Simulation summary

(110)-oriented ZnAgY<sub>4</sub> surface (P4/mmm), 10.0 Å thick by WC (remark: doubtful: it includes the strain energy of another functional's geometry) → surface energy γ 1.0 J m-2
Hf2Zr3N5 (I4/mmm), neutral Hf vacancy, 50-atom cell by DFT-r2SCAN → mean radial displacement of the defect's first coordination shell (positive outward) 0.110 Å, maximum host-atom displacement Δr<sub>max</sub> 0.130 Å
ZrTiSe4 (P2/m), Bi substituting for Se (next to 2 Ti and 1 Zr), 6.25% Bi by r²SCAN+D3(BJ) → cell length a 6.099 Å, b-axis lattice constant 3.680 Å, c 6.364 Å, doped-site bond distance d<sub>avg</sub>, averaged over the 3 nearest neighbours 2.949 Å, atomic volume change ΔΩ/Ω<sub>0</sub> 0.555 %
(11-20)-oriented Cr<sub>2</sub>Ti<sub>2</sub>CN<sub>3</sub> surface (R-3m), 7.4 Å thick by DFT-r2SCAN (remark: doubtful) → work function Φ 4.0 eV
CaSnO3, (110) film, about 12 Å thick (on the ordered crystal's own axes), with Sr for the outermost Ca by DFT-HSE06 (remark: doubtful: the cells may differ in a second way, such as a distortion that only some of them made, so their differences needn't come from the stated change) → calculated direct gap E<sub>g</sub>,dir 3.547 eV
PbSrO<sub>2</sub> (P4/mmm) by SevenNet-0 (machine-learned potential) → mixing enthalpy with respect to Fm-3m SrO and Fm-3m PbO -4.684 meV atom⁻¹
Pd2NiGe4 (R-3m), (11-20) surface, 7.7 Å film by DFT-HSE06 (remark: doubtful: it includes the strain energy of another functional's geometry) → surface energy γ 1.0 J m-2
(001)-oriented ordered LiTe<sub>0.5</sub>S<sub>1.5</sub> surface (P2<sub>1</sub>/c), 7.7 Å thick by DFT (LDA) → CBM depth below vacuum 4.6 eV
Zr4RuRh3 (Amm2) by DFT-r2SCAN → bulk elastic modulus 177 GPa
titanite-type CaGe<sub>2</sub>O<sub>5</sub> (C2/c), Bi<sub>Ca</sub>, 1 of 4 replaced by AM05 → calculated largest gap near E<sub>F</sub> 2.848 eV, calculated ε(lowest unoccupied) − ε(highest occupied) 0.000 eV
famatinite (Cu<sub>3</sub>SbS<sub>4</sub>), Pb<sub>Cu</sub> (site 2 of 2), 1 of 12 replaced by r²SCAN+SOC → density of states within about 0.4 eV of the Fermi energy 0.315 states/eV per atom
AgHS (C2/m), H<sub>i</sub> (q = 0), 24-atom supercell by DFT-r2SCAN → maximum host-atom displacement Δr<sub>max</sub> 0.684 Å
(100)-oriented Ga<sub>2</sub>V<sub>3</sub> surface (P4/mbm), 9.8 Å thick by DFT-PBEsol → density of states within about 0.2 eV of the Fermi energy 0.933 states/eV per atom
Zr<sub>3</sub>Fe<sub>2</sub>Si<sub>4</sub> (C2/m) by DFT (LDA) → density of states within about 0.2 eV of the Fermi energy 0.526 states/eV per atom
SnAu<sub>5</sub>Y<sub>6</sub> (Cmmm) by DFT (LDA) → density of states within about 0.4 eV of the Fermi energy 0.757 states/eV per atom
Hf4RhCu (P4/mmm), neutral Cu vacancy, 24-atom cell by DFT-r2SCAN → density of states within about 0.4 eV of the Fermi energy 0.724 states/eV per atom
Cd4SnS5 (I4/mmm), (110) surface, 10.9 Å film by SOGGA → work function Φ 4.5 eV
(11-20)-oriented GaZnMg surface (P-6m2), 13.0 Å thick by r²SCAN+D3(BJ) → surface energy γ 1.1 J m-2
ordered InSe<sub>0.75</sub>S<sub>0.25</sub>, V<sub>In</sub> (q = 0) (site 3 of 8) in a sheet, pure-element reservoirs, 32-atom supercell by MACE-MPA-0 (machine-learned potential) (remark: doubtful: the cells may differ in a second way, such as a distortion that only some of them made, so their differences needn't come from the stated change) → formation energy 2.1 eV
(11-20)-oriented Ni<sub>4</sub>LaCaGe<sub>2</sub> surface (P-6m2), 4.1 Å thick by DFT-PBEsol → density of states within about 0.2 eV of the Fermi energy 0.875 states/eV per atom
Al<sub>7</sub>Ni<sub>2</sub>Co<sub>3</sub>Pt<sub>2</sub> (P2/m) by DFT-r2SCAN → calculated bandgap energy 0.0 eV
MoNbTaP<sub>3</sub> (P3m1) by DFT-r2SCAN → cell length a 3.298 Å, c 9.802 Å
Hf3Si2 (P4/mbm), Cd substituting for Hf (4-fold site), 8.33% Cd by optPBE-vdW → density of states within about 0.4 eV of the Fermi energy 0.545 states/eV per atom
ScSbSeTe<sub>2</sub> (C2/m), sheet, 1-layer by DFT (LDA) → calculated direct gap E<sub>g</sub>,dir 0.870 eV